Computed values

At the scalar-relativistic CCSD(T) level, an isolated pair of neutral K and Tc atoms (lowest electronic state found, relative to the separate atoms) (remark: not checked against measurements) shows an interatomic potential at 0.7 Å of 513.1 eV, an interatomic potential at 0.8 Å of 310.4 eV, an interatomic potential at 0.9 Å of 189.0 eV, an interatomic potential at 1 Å of 120.0 eV, an interatomic potential at 1.1 Å of 77.96 eV and an interatomic potential at 1.2 Å of 51.71 eV. According to scalar-relativistic PBE0, the isolated neutral He–As diatomic system (ΔE = E$_{pair}$ − ΣE_atom, lowest electronic state identified) (remark: not checked against measurements) has an interatomic potential at 0.3 Å of 553.8 eV, an interatomic potential at 0.35 Å of 384.4 eV, an interatomic potential at 0.4 Å of 279.1 eV, an interatomic potential at 0.45 Å of 209.2 eV, an interatomic potential at 0.5 Å of 159.6 eV and an interatomic potential at 0.6 Å of 94.84 eV. At the scalar-relativistic LDA level, a single gas-phase pair of neutral Ge atoms (ΔE = E$_{pair}$ − ΣE_atom, lowest electronic state identified) (remark: not checked against measurements) shows an interatomic potential at 2 Å of -3.125 eV. At the scalar-relativistic PBE0 level, the isolated neutral Ni–Ge diatomic system (ΔE = E$_{pair}$ − ΣE_atom, lowest electronic state identified) (remark: not checked against measurements) shows an interatomic potential at 1.2 Å of 33.99 eV, an interatomic potential at 1.3 Å of 20.09 eV, an interatomic potential at 1.4 Å of 11.34 eV, an interatomic potential at 1.5 Å of 5.809 eV, an interatomic potential at 1.6 Å of 2.368 eV and an interatomic potential at 1.8 Å of -0.955 eV. At the scalar-relativistic CCSD(T) level, the isolated neutral V–Tl diatomic system (ΔE = E$_{pair}$ − ΣE_atom, lowest electronic state identified) (remark: not checked against measurements; lacks spin-orbit coupling, which matters here) shows an interatomic potential at 1 Å of 182.2 eV, an interatomic potential at 1.1 Å of 120.6 eV, an interatomic potential at 1.2 Å of 81.11 eV, an interatomic potential at 1.3 Å of 54.92 eV, an interatomic potential at 1.4 Å of 37.16 eV and an interatomic potential at 1.5 Å of 25.10 eV. At the scalar-relativistic MP2 level, the isolated neutral Ti–Sr diatomic system (ΔE = E$_{pair}$ − ΣE_atom, lowest electronic state identified) (remark: not checked against measurements; less sure, as one determinant describes the pair poorly) shows an interatomic potential at 2.2 Å of 2.435 eV and an interatomic potential at 2.4 Å of 1.756 eV. At the scalar-relativistic r2SCAN level, an isolated pair of neutral Xe and Tl atoms (lowest electronic state found, relative to the separate atoms) (remark: not checked against measurements) shows an interatomic potential at 0.9 Å of 599.7 eV, an interatomic potential at 1 Å of 382.6 eV and an interatomic potential at 1.1 Å of 247.5 eV. According to scalar-relativistic CCSD(T), an isolated pair of neutral Mo and Xe atoms (lowest electronic state found, relative to the separate atoms) (remark: not checked against measurements) has an interatomic potential at 1.4 Å of 60.57 eV, an interatomic potential at 1.5 Å of 41.20 eV, an interatomic potential at 1.6 Å of 28.12 eV, an interatomic potential at 1.8 Å of 13.23 eV, an interatomic potential at 2 Å of 6.369 eV and an interatomic potential at 2.4 Å of 1.622 eV. According to scalar-relativistic LDA, an isolated pair of neutral Rh and Ba atoms (lowest electronic state found, relative to the separate atoms) (remark: not checked against measurements) has an interatomic potential at 0.35 Å of 9166.6 eV, an interatomic potential at 0.4 Å of 6351.7 eV, an interatomic potential at 0.45 Å of 4585.6 eV, an interatomic potential at 0.5 Å of 3389.0 eV, an interatomic potential at 0.6 Å of 1904.1 eV and an interatomic potential at 0.7 Å of 1097.5 eV. According to scalar-relativistic r2SCAN, the isolated neutral Se–Zr diatomic system (ΔE = E$_{pair}$ − ΣE_atom, lowest electronic state identified) (remark: not checked against measurements; r2SCAN's free Zr atom has a configuration that isn't the lowest in CCSD(T)) has an interatomic potential at 1.6 Å of 10.43 eV, an interatomic potential at 1.8 Å of 0.748 eV, an interatomic potential at 2 Å of -3.506 eV and an interatomic potential at 2.2 Å of -5.001 eV. According to scalar-relativistic LDA, the isolated neutral Be–Hg diatomic system (ΔE = E$_{pair}$ − ΣE_atom, lowest electronic state identified) (remark: not checked against measurements) has an interatomic potential at 1.6 Å of 3.770 eV, an interatomic potential at 1.8 Å of 1.371 eV, an interatomic potential at 2 Å of 0.279 eV, an interatomic potential at 2.2 Å of -0.182 eV, an interatomic potential at 2.4 Å of -0.343 eV and an interatomic potential at 2.6 Å of -0.370 eV. According to scalar-relativistic MP2, an isolated pair of neutral Ca and Se atoms (lowest electronic state found, relative to the separate atoms) (remark: not checked against measurements) has an interatomic potential at 1.6 Å of 10.34 eV, an interatomic potential at 1.8 Å of 2.880 eV, an interatomic potential at 2 Å of -0.843 eV and an interatomic potential at 2.2 Å of -2.470 eV. According to scalar-relativistic ωB97M-V, the isolated neutral V–Cr diatomic system (ΔE = E$_{pair}$ − ΣE_atom, lowest electronic state identified) (remark: not checked against measurements) has an interatomic potential at 1.1 Å of 26.42 eV, an interatomic potential at 1.2 Å of 13.49 eV, an interatomic potential at 1.3 Å of 6.406 eV, an interatomic potential at 1.4 Å of 3.030 eV, an interatomic potential at 1.5 Å of 1.494 eV and an interatomic potential at 1.6 Å of 0.525 eV. At the scalar-relativistic r2SCAN level, an isolated pair of neutral Ca and Ba atoms (lowest electronic state found, relative to the separate atoms) (remark: not checked against measurements) shows an interatomic potential at 0.25 Å of 11262.5 eV, an interatomic potential at 0.3 Å of 7251.4 eV, an interatomic potential at 0.35 Å of 4896.7 eV, an interatomic potential at 0.4 Å of 3452.4 eV, an interatomic potential at 0.45 Å of 2520.0 eV and an interatomic potential at 0.5 Å of 1874.3 eV. According to scalar-relativistic r2SCAN, the isolated neutral Ca–Hg diatomic system (ΔE = E$_{pair}$ − ΣE_atom, lowest electronic state identified) (remark: not checked against measurements) has an interatomic potential at 0.7 Å of 718.0 eV, an interatomic potential at 0.8 Å of 428.7 eV, an interatomic potential at 0.9 Å of 265.7 eV, an interatomic potential at 1 Å of 170.5 eV, an interatomic potential at 1.1 Å of 112.1 eV and an interatomic potential at 1.2 Å of 75.01 eV. According to scalar-relativistic Hartree-Fock, the isolated neutral Mg–Br diatomic system (ΔE = E$_{pair}$ − ΣE_atom, lowest electronic state identified) (remark: not checked against measurements) has an interatomic potential at 1.2 Å of 37.36 eV, an interatomic potential at 1.3 Å of 25.70 eV, an interatomic potential at 1.4 Å of 17.09 eV, an interatomic potential at 1.5 Å of 10.80 eV, an interatomic potential at 1.6 Å of 6.297 eV and an interatomic potential at 1.8 Å of 0.971 eV. According to scalar-relativistic ωB97M-V, the isolated neutral O–La diatomic system (ΔE = E$_{pair}$ − ΣE_atom, lowest electronic state identified) (remark: not checked against measurements) has an interatomic potential at 0.6 Å of 491.1 eV, an interatomic potential at 0.7 Å of 298.7 eV, an interatomic potential at 0.8 Å of 182.0 eV, an interatomic potential at 0.9 Å of 105.6 eV, an interatomic potential at 1 Å of 58.14 eV and an interatomic potential at 1.1 Å of 29.86 eV. According to scalar-relativistic PBE0, the isolated neutral Li–Tl diatomic system (ΔE = E$_{pair}$ − ΣE_atom, lowest electronic state identified) (remark: not checked against measurements) has an interatomic potential at 0.4 Å of 780.5 eV, an interatomic potential at 0.45 Å of 564.0 eV, an interatomic potential at 0.5 Å of 417.4 eV and an interatomic potential at 0.6 Å of 243.3 eV. According to scalar-relativistic ωB97M-V, an isolated pair of neutral As and Rb atoms (lowest electronic state found, relative to the separate atoms) (remark: not checked against measurements) has an interatomic potential at 2.2 Å of 1.363 eV, an interatomic potential at 2.4 Å of 0.256 eV, an interatomic potential at 2.6 Å of -0.545 eV and an interatomic potential at 2.8 Å of -0.941 eV. According to scalar-relativistic MP2, the isolated neutral Ni–Pt diatomic system (ΔE = E$_{pair}$ − ΣE_atom, lowest electronic state identified) (remark: not checked against measurements; lacks spin-orbit coupling, which matters here; less sure, as one determinant describes the pair poorly; far from CCSD(T), as second order isn't enough) has an interatomic potential at 1.5 Å of 10.50 eV. At the scalar-relativistic LDA level, an isolated pair of neutral Cr and Rh atoms (lowest electronic state found, relative to the separate atoms) (remark: not checked against measurements) shows an interatomic potential at 1.2 Å of 32.67 eV, an interatomic potential at 1.3 Å of 16.86 eV, an interatomic potential at 1.4 Å of 7.523 eV, an interatomic potential at 1.5 Å of 2.165 eV, an interatomic potential at 1.6 Å of -0.857 eV and an interatomic potential at 1.8 Å of -3.551 eV. At the scalar-relativistic LDA level, the isolated neutral Mg–Co diatomic system (ΔE = E$_{pair}$ − ΣE_atom, lowest electronic state identified) (remark: not checked against measurements) shows an interatomic potential at 1 Å of 49.61 eV, an interatomic potential at 1.1 Å of 30.16 eV, an interatomic potential at 1.2 Å of 18.73 eV, an interatomic potential at 1.3 Å of 11.91 eV, an interatomic potential at 1.4 Å of 7.602 eV and an interatomic potential at 1.5 Å of 4.576 eV. At the scalar-relativistic CCSD(T) level, the isolated neutral K–Tl diatomic system (ΔE = E$_{pair}$ − ΣE_atom, lowest electronic state identified) (remark: not checked against measurements; lacks spin-orbit coupling, which matters here) shows an interatomic potential at 1 Å of 180.0 eV, an interatomic potential at 1.1 Å of 120.9 eV, an interatomic potential at 1.2 Å of 82.73 eV, an interatomic potential at 1.3 Å of 57.33 eV, an interatomic potential at 1.4 Å of 40.14 eV and an interatomic potential at 1.5 Å of 28.36 eV. At the scalar-relativistic r2SCAN level, the isolated neutral Ti–Rb diatomic system (ΔE = E$_{pair}$ − ΣE_atom, lowest electronic state identified) (remark: not checked against measurements; r2SCAN's free Ti atom has a configuration that isn't the lowest in CCSD(T)) shows an interatomic potential at 2.8 Å of -0.278 eV.